Simulation summary

| Crystal | System | Method | Remark | ¹⁷O NMR quadrupolar coupling parameter C_Q [MHz] | Electric field gradient asymmetry parameter |
|---|---|---|---|---|---|
| low-density a-InGaZnO₄ (ρ = 4.75 g/cm³) | O atom (of a hydroxyl; neighbours Ga at 1.87 Å (which has 4 O), Ga at 1.90 Å (4 O); H at 1.000 Å; 1.0 Å from the defect) at interstitial H (charge +1; as a hydroxyl; nearest metals Ga at 2.5 Å, Ga at 2.5 Å, Zn at 2.6 Å, In at 2.9 Å and In at 3.2 Å) | LAK on r2SCAN geometries | such values missed their lab check; a learned potential made the glass; the structure isn't a minimum in HSE06 | 7.00 | 0.55 |